With r2SCAN with HSE06 band edges, we obtain for the Cr_Zn defect in hexagonal YZn3N3 (space group P6_3/mmc) (site 4f at 1/3 2/3 0.63, in equilibrium with the phases into which the crystal would decompose) a defect formation energy at the valence band maximum (q = +4) of -0.76 eV, a defect formation energy at the valence band maximum (q = +3) of -0.61 eV, a defect formation energy at the valence band maximum (q = +2) of -0.41 eV, a defect formation energy at the valence band maximum (q = +1) of 0.53 eV, a defect formation energy at the valence band maximum (q = 0) of 1.93 eV and a defect formation energy at the valence band maximum (q = -1) of 3.85 eV.
Calculations on the (100) surface of La5Co2 (space group C2/c) (ending in La over Co) with r2SCAN yield an electron work function of 2.6 eV.